DFT results

At the PBE+D3(BJ) level, AlBNP in R3m ([11̄00]–[0001] shear strain: +3%) shows a bulk modulus of 172 GPa.
According to DFT (PBE), Mo₂Ti in I4/mmm has an elastic Debye temperature of 426.2 K.